Computed values

Crystal	Symmetry	Theory	Result
Y3Ni2Rh2Si4	Immm	DFT (r2SCAN)	electrons per atom (filled shells, Si 3p) 3.0; band centre from the Fermi level (filled shells, Si 3p) -3.23 eV
tetragonal LaPdGeP	P4/nmm	DFT (r2SCAN)	electrons per atom (filled shells, La 5d) 1.9; electrons per atom (filled shells, La 4f) 0.2; band centre from the Fermi level (filled shells, La 4f) -1.67 eV; electrons per atom (filled shells, Pd 4d) 9.3; band centre from the Fermi level (filled shells, Pd 4d) -3.49 eV; electrons per atom (filled shells, Ge 4s) 1.4
tetragonal YHf<sub>2</sub>Ga<sub>2</sub>	P4/mbm	DFT (r2SCAN)	electrons per atom (filled shells, Y 4d) 2.1; band centre from the Fermi level (filled shells, Y 4d) -1.43 eV; electrons per atom (filled shells, Hf 5d) 3.0; band centre from the Fermi level (filled shells, Hf 5d) -1.56 eV; electrons per atom (filled shells, Ga 4s) 1.1; band centre from the Fermi level (filled shells, Ga 4s) -6.64 eV
monoclinic MnPdAsO<sub>6</sub>	C2/c	r2SCAN+U	electrons per atom (filled shells, Mn 3d) 4.9; band centre from the valence band top (filled shells, Mn 3d) -3.89 eV; electrons per atom (filled shells, Pd 4d) 7.8; band centre from the valence band top (filled shells, Pd 4d) -4.19 eV; electrons per atom (filled shells, As 4s) 0.7; band centre from the valence band top (filled shells, As 4s) -9.85 eV
Cs2MnP4O12	P21/c	r2SCAN+U	electrons per atom (filled shells, O 2p) 5.0; band centre from the valence band top (filled shells, O 2p) -3.89 eV
tetragonal FrAmCl<sub>3</sub>	I4/mcm	r2SCAN+rVV10	electrons per atom (filled shells, Am 6d) 1.0; band centre from the valence band top (filled shells, Am 6d) -5.83 eV; electrons per atom (filled shells, Am 5f) 7.0; band centre from the valence band top (filled shells, Am 5f) -0.31 eV; electrons per atom (filled shells, Cl 3p) 5.5; band centre from the valence band top (filled shells, Cl 3p) -5.43 eV
C10H6I2	Cc	r2SCAN+rVV10	electrons per atom (filled shells, C 2p) 3.0; electrons per atom (filled shells, H 1s) 0.6; band centre from the valence band top (filled shells, H 1s) -6.16 eV; electrons per atom (filled shells, I 5p) 5.0; band centre from the valence band top (filled shells, I 5p) -2.50 eV
monoclinic PtBi<sub>3</sub>Te	P2<sub>1</sub>/m	r2SCAN+rVV10	electrons per atom (filled shells, Te 5s) 1.9; band centre from the Fermi level (filled shells, Te 5s) -10.98 eV; electrons per atom (filled shells, Te 5p) 4.3; band centre from the Fermi level (filled shells, Te 5p) -2.50 eV
monoclinic YSc<sub>2</sub>HfN<sub>4</sub>	P2/m	DFT (r2SCAN)	electrons per atom (filled shells, N 2p) 4.2; band centre from the Fermi level (filled shells, N 2p) -4.20 eV
cubic SrY<sub>12</sub>Ni<sub>6</sub>	Im-3	DFT (r2SCAN)	electrons per atom (filled shells, Y 4d) 2.1; band centre from the Fermi level (filled shells, Y 4d) -1.54 eV; electrons per atom (filled shells, Ni 3d) 8.9; band centre from the Fermi level (filled shells, Ni 3d) -2.13 eV
rhombohedral Ca<sub>2</sub>PbUS<sub>6</sub>	R3	r2SCAN+rVV10	electrons per atom (filled shells, S 3p) 4.7; band centre from the valence band top (filled shells, S 3p) -2.09 eV
CsNa3Li12Ge4O16	I4/m	DFT (r2SCAN)	electrons per atom (filled shells, Cs 5p) 5.9; band centre from the valence band top (filled shells, Cs 5p) -6.33 eV; electrons per atom (filled shells, Ge 4s) 0.5; band centre from the valence band top (filled shells, Ge 4s) -5.86 eV; electrons per atom (filled shells, Ge 4p) 1.0; band centre from the valence band top (filled shells, Ge 4p) -3.13 eV
orthorhombic K<sub>2</sub>Ag<sub>2</sub>Te<sub>3</sub>	Cmcm	r2SCAN+rVV10	electrons per atom (filled shells, Te 5p) 4.8; band centre from the Fermi level (filled shells, Te 5p) -2.64 eV
monoclinic Mg<sub>3</sub>ZnIn	C2/m	DFT (r2SCAN)	electrons per atom (filled shells, Zn 3d) 10; band centre from the Fermi level (filled shells, Zn 3d) -7.65 eV; electrons per atom (filled shells, In 5s) 1.5; band centre from the Fermi level (filled shells, In 5s) -5.38 eV; electrons per atom (filled shells, In 5p) 3.0; band centre from the Fermi level (filled shells, In 5p) -2.94 eV
monoclinic C<sub>9</sub>H<sub>6</sub>CoN<sub>6</sub>O<sub>2</sub>	C2/m	r2SCAN+rVV10	electrons per atom (filled shells, Co 3d) 7.2; band centre from the valence band top (filled shells, Co 3d) -1.94 eV; electrons per atom (filled shells, C 2p) 2.5; band centre from the valence band top (filled shells, C 2p) -6.20 eV; electrons per atom (filled shells, O 2p) 4.8; band centre from the valence band top (filled shells, O 2p) -4.42 eV
tetragonal Li<sub>6</sub>FeO<sub>4</sub>	P4<sub>2</sub>/nmc	r2SCAN+U	electrons per atom (filled shells, Fe 3d) 6.2; band centre from the valence band top (filled shells, Fe 3d) -3.74 eV; electrons per atom (filled shells, O 2p) 5.4; band centre from the valence band top (filled shells, O 2p) -3.79 eV